Simulation summary

Si(001)-(2×1):Cl with rebonded SB steps, reaction Si2H6(g) + Cl* → SiH3* + SiH3Cl(g) (exchange with a surface group; the two bonds swap partners) at a surface Si atom that is rebonded to a step, 4.73 nm² supercell | rev-vdW-DF2//r2SCAN+rVV10 (remark: not checked against measurements; includes a rearrangement after desorption; other bonds change too; the product isn't quite the equation's) | ΔE_des of the gaseous product: -1.64 eV
amorphous SiO₂ with a surface OH density of 4.1 nm⁻², etch step (*O)SiF3 + MeOH(g) → *OH + SiF3(OCH3)(g) (MeOH breaking the last Si-O back bond; once the site has reacted with 2 HF), Si site with initial Si-F bond lengths of 1.56, 1.57 and 1.57 Å and Si-O of 1.60 Å, cleavage of the 1.60 Å bond, 1.45 nm² surface cell | HSE06-D3(BJ)//r2SCAN+rVV10 with a ωB97M-V cluster correction (remark: not checked against measurements; a better way to the gas may need less; one patch of a glass that a learned potential made; one site of one small amorphous model; the surface is metastable, as it has a lower form) | E_des of the gaseous product: 0.66 eV
Cl-covered W(110) (0.9 Cl atoms per nm² on the terrace), etch step *WCl5 + *Cl → WCl6(g) (the W is an adatom, and takes Cl from the terrace), 1.13 nm² supercell | r2SCAN+rVV10 (remark: not checked against measurements) | desorption energy of the gaseous product from its lowest adsorbed form found: 3.82 eV
F-covered Pt(111) (0.9 F atoms per nm² on the terrace), etch step *PtF4 + *F → PtF5(g) (the Pt is an adatom, and takes F from the terrace), 1.07 nm² supercell | rev-vdW-DF2//r2SCAN+rVV10 (remark: not checked against measurements; its electronic state is in doubt; the open-shell product is less sure) | energy change on desorption of the gaseous product: 3.43 eV